r2SCAN+U shifted to the HSE06 gap gives BiMnO(AsO<sub>4</sub>) (P-1) a n<sub>∞</sub> of 2.00, an optical permittivity ε<sub>opt</sub> of 4.00, a n(589 nm) of 2.05, a long-wavelength birefringence of 0.058, a birefringence Δn at 589 nm of 0.062 and an Abbe number (ν<sub>d</sub>) of 25.
r2SCAN+rVV10 shifted to the HSE06 gap gives YPuCl<sub>6</sub> (C2) a n<sub>∞</sub> of 1.69, an optical permittivity ε<sub>opt</sub> of 2.85, a n(589 nm) of 1.71, a long-wavelength birefringence of 0.051, a birefringence Δn at 589 nm of 0.055 and an Abbe number (ν<sub>d</sub>) of 47.
r2SCAN shifted to the HSE06 gap predicts that BaSrNF (R3m) has a n<sub>∞</sub> of 2.19, an optical permittivity ε<sub>opt</sub> of 4.79, a n(589 nm) of 2.34, a long-wavelength birefringence of 0.091, a birefringence Δn at 589 nm of 0.131 and an Abbe number (ν<sub>d</sub>) of 9.2.
r2SCAN shifted to the HSE06 gap gives Na<sub>2</sub>Eu(CO<sub>3</sub>)F<sub>3</sub> (Pbca) a n<sub>∞</sub> of 1.58, an optical permittivity ε<sub>opt</sub> of 2.49, a n(589 nm) of 1.63, a long-wavelength birefringence of 0.156, a birefringence Δn at 589 nm of 0.219 and an Abbe number (ν<sub>d</sub>) of 9.6.